We ran r2SCAN meta-GGA on scandium arsenate [P2/c] and found that its net magnetic moment μ is 0.00 μB/atom.
When Mn2NbSn [Fm-3m] (j: 0.84, double counting: fixed, bands: r2scan, kelvin: 600) is calculated with r²SCAN+DMFT at 600 K with J = 0.84 eV and a fixed double counting, paramagnetic, the charge gap of the paramagnetic DMFT solution is 0.0 eV, the maximum single-axis long-lived local moment of the paramagnetic phase from DMFT is 1.75 μB and the largest instantaneous local magnetic moment along one axis from DMFT is 2.62 μB.
We ran r²SCAN+U+rVV10 on AuVCl6 [Cmcm] and found that its largest atom-resolved magnetic moment is 1.69 μB, its spontaneous magnetization is 0.00 T and its Fermi-level spin polarization magnitude is 0.00 %.
When PbPo [Fm-3m] is calculated with r²SCAN+rVV10, the K0 is 42 GPa.